Crystal	Space group	System	Functional	WF [eV]
monoclinic Cu2HgSSe3Sn	#8	(110) surface plane, top layer Se, then Cu	r2SCAN	5.8
monoclinic AlGe6Pr2	#12	(110) surface plane, top layer 2 Ge, then 2 Ge	r2SCAN	4.4